First-principles data

Compound, Space group, Case, Functional, Remark, Result
tetragonal GaNbO₄, I4̄, "ε_[110] = -1%, uniaxial", GW (G0W0@HSE06), -, calculated E_g (direct) 7.558 eV
monoclinic Cd₂Si₂P₃Bi, C2, -, DFT-PBEsol, -, m_e* 0.13 m_0
LuMoO4Cl, P-1, -1% biaxial strain in the (001) plane, DFT-r2SCAN, -, strain energy per atom 1.674 meV/atom; half-trace of the in-plane stress tensor (compression negative) -1.641 GPa
tetragonal ordered GaAs₀.₂₅P₀.₂₅Sb₀.₅, I4̄, -, DFT (LDA), -, volume 24 Å3/atom
tetragonal RuTiAl, I4mm, strained +6.75% in shear between [110] and [001], DFT-r2SCAN, -, mean distance to the closest neighbouring atom 2.526 Å; smallest first-neighbour distance of ruthenium 2.521 Å; longest Ru bond length in the first coordination shell 2.704 Å
cubic CoGaGe, F4̄3m, -, DFT-PBEsol, -, volume 14 Å3/atom
tetragonal K₂MgSnS₄, I4̄2m, -, DFT-HSE06, -, m_e* 0.38 m_0
tetragonal BaAlAgGe₂, I4̄m2, constrained to the BaMgAgGe₂ lattice, DFT-r2SCAN, -, ρλ along the c-axis 34.00 10⁻¹⁶ Ω m²
orthorhombic La₃In₂, Immm, -, PET-OMat-S (machine-learned potential), -, lowest ω_opt(Γ) (< 0 if imaginary) 30.77 cm⁻¹
rhombohedral LiYS₂, R3̄m, -, WC, -, volume 20 Å3/atom
monoclinic ordered CuSnAs₁.₅Sb₀.₅, C2, -, DFT-r2SCAN, -, heat of formation 0.0 eV/atom
orthorhombic La₂PtGa, Amm2, -, SevenNet-l3i5 (machine-learned potential), -, Hill-averaged shear modulus G_H 11.85 GPa; aggregate Young's modulus Y (VRH) 33.39 GPa; Poisson's ratio (Hill) 0.409; longitudinal acoustic velocity (polycrystalline average) 3.012 km/s; aggregate shear-wave velocity V_S 1.183 km/s; Debye temperature Θ_D from the average sound velocity 133.7 K
zinc-blende GaN, F-43m, +0.75% uniaxial strain along [111], DFT-PBEsol, -, strain energy per atom 0.685 meV/atom; tension-positive uniaxial stress 2.667 GPa
tetragonal BeZnGe₂As₄, I4̄, -, HISS, -, volume 21 Å3/atom
tetragonal MnFe₂Pt₃, P4/mmm, -, PET-OMat-S (machine-learned potential), not the ground state, C11 136.3 GPa; C12 215.2 GPa; C13 114.9 GPa; C33 274.0 GPa; C44 75.41 GPa
monoclinic SnGe₂Pb₂, Cm, -, TPSS, -, "near-Fermi-level density of states (DOS, window half-width ≈ 0.2 eV) 0.167 states/eV per atom"